Computed values

compound, space group, system, theory, remark, result
IrPt3Rh4, R-3m, -, mBEEF, -, density of states within about 0.2 eV of the Fermi level 1.337 states/eV per atom
ZrCu2As2, "P-3m1, #164", -, HSE12, -, density of states within about 0.2 eV of the Fermi level 0.092 states/eV per atom
InBiSb2Te6, "Imm2, #44", -, optB86b-vdW, doubtful, density of states within about 0.2 eV of the Fermi level 0.460 states/eV per atom
Nb4VC2N3, P-6m2, -, mBEEF, -, density of states within about 0.2 eV of the Fermi level 0.479 states/eV per atom
BaGe2, "P-3m1, #164", on the lattice of BaSi2, HISS, -, density of states within about 0.2 eV of the Fermi level 0.082 states/eV per atom
Y2PtAg, Amm2, -, BLYP, -, density of states within about 0.2 eV of the Fermi level 0.686 states/eV per atom; mean Fermi velocity 4.344 10⁵ m/s
HgKRbP, "P6_3mc, #186", -, rVV10, -, density of states within about 0.2 eV of the Fermi level 0.729 states/eV per atom
B2 CdO, -, -, TPSS, -, density of states within about 0.2 eV of the Fermi level 0.303 states/eV per atom; mean Fermi velocity 1.516 10⁵ m/s
HgTl, Pm-3m, -, LDA (VWN), -, density of states within about 0.2 eV of the Fermi level 0.498 states/eV per atom; mean Fermi velocity 11.51 10⁵ m/s
cubic Pt3Zr, -, -, MS-B86bl, -, density of states within about 0.2 eV of the Fermi level 0.128 states/eV per atom
PdPtLu2, "Fm-3m, #225", -, HSE06, -, density of states within about 0.2 eV of the Fermi level 0.416 states/eV per atom
GeSb, Fm-3m, on the lattice of AuSb, SCAN+rVV10, -, density of states within about 0.2 eV of the Fermi level 0.443 states/eV per atom
SiGe4C, "P3m1, #156", +2.25% uniaxial strain along [1-100], LDA, -, "density of states within about 0.2 eV of the Fermi level 0.086 states/eV per atom; energy relative to the unstrained cell 3.915 meV/atom; uniaxial stress, positive in tension 3.139 GPa"
NiZnYGe2, "I-4m2, #119", -, PBEsol, -, density of states within about 0.2 eV of the Fermi level 0.224 states/eV per atom; shear modulus (Hill average) 56.72 GPa; Young's modulus (Hill average) 145.9 GPa; elastic constant C11 185.5 GPa; elastic constant C12 64.54 GPa; elastic constant C13 81.46 GPa
B2 AuMg, Pm-3m, "+2.25% biaxial strain in the (001) plane, other dimensions held", PBEsol, -, "density of states within about 0.2 eV of the Fermi level 0.289 states/eV per atom; mean Fermi velocity 13.31 10⁵ m/s; energy relative to the unstrained cell 8.839 meV/atom; mean in-plane stress, positive in tension 3.822 GPa"
AuAgCa2, "Fm-3m, #225", -, WC, -, density of states within about 0.2 eV of the Fermi level 0.722 states/eV per atom; mean Fermi velocity 6.194 10⁵ m/s